Formula & Symmetry & Case & Theory & Remark & Result \\
\hline
Re18SeN5 & R3 & far pair & WC & - & DOS near E$_F$ (about ±0.4 eV) 0.433 states/eV per atom \\
Si$_7$C & P$\bar{4}$3m, no. 215 & nitrogen substituting for carbon (N$_\text{C}$), 1 in 4 & GGA-PBE & - & DOS near E$_F$ (about ±0.4 eV) 0.124 states/eV per atom \\
MgAgY & P31m, no. 157 & neutral missing yttrium atom (v$_\text{Y}$), 27-atom cell & r2SCAN+D3(BJ)-ATM & - & DOS near E$_F$ (about ±0.4 eV) 0.762 states/eV per atom \\
Sn3SiGe2C2 & Cmm2 & - & PBE+D3(BJ) & - & DOS near E$_F$ (about ±0.4 eV) 0.276 states/eV per atom \\
Pt$_5$S$_2$Se$_8$ & P$\bar{3}$m1, no. 164 & - & PBE+D3(BJ) & - & DOS near E$_F$ (about ±0.4 eV) 0.237 states/eV per atom \\
Cd$_2$Na$_5$As$_3$ & I4/mmm, no. 139 & barium substituting for sodium (Ba$_\text{Na}$) (11-fold site), 10% Ba & r²SCAN & - & DOS near E$_F$ (about ±0.4 eV) 0.163 states/eV per atom \\
platinum & - & - & DFT-LDA & doubtful & DOS near E$_F$ (about ±0.4 eV) 1.459 states/eV per atom \\
Co4Al3Fe & Im-3m & neutral Co-on-Al antisite, 32-atom cell & GGA-PBE & - & DOS near E$_F$ (about ±0.4 eV) 0.571 states/eV per atom; near-E$_F$ spin polarization 0.47 %; net μ$_{spin}$ per cell 24.88 μ_B; maximum local spin moment 2.685 μ_B \\
TiHfN$_2$ & P4/mmm, no. 123 & lead substituting for titanium (Pb$_\text{Ti}$), 1 in 8 & GGA-PBEsol & - & DOS near E$_F$ (about ±0.4 eV) 0.355 states/eV per atom \\
AuInSe2 & R3m & - & GGA-PBEsol & - & DOS near E$_F$ (about ±0.4 eV) 0.207 states/eV per atom \\
body-centered cubic tantalum & - & - & GGA-PBE & - & DOS near E$_F$ (about ±0.4 eV) 1.242 states/eV per atom \\
Nb$_2$AsP & Imm2, no. 44 & germanium substituting for arsenic (Ge$_\text{As}$), 20% Ge & GGA-PBEsol & doubtful & DOS near E$_F$ (about ±0.4 eV) 0.345 states/eV per atom \\
Bi$_8$PdPt$_3$ & R$\bar{3}$, no. 148 & - & revTPSS & - & DOS near E$_F$ (about ±0.4 eV) 0.430 states/eV per atom \\
VTiW$_2$S$_5$Te$_3$ & Cm, no. 8 & - & PBE+D3(BJ) & doubtful & DOS near E$_F$ (about ±0.4 eV) 0.518 states/eV per atom \\
PtBaP & P2$_1$3, no. 198 & neutral carbon interstitial (C$_\text{i}$), 24-atom cell & r²SCAN & - & DOS near E$_F$ (about ±0.4 eV) 0.371 states/eV per atom \\
SnInAg$_6$ & P4/mmm, no. 123 & - & r²SCAN & doubtful & DOS near E$_F$ (about ±0.4 eV) 0.244 states/eV per atom \\